First-principles data

r2SCAN run on AgCuZnTiSe4 (I-4) finished: electron effective mass = 0.80 m0
WC run on InGa5P3As3 (P3m1) finished: electron effective mass = 0.05 m0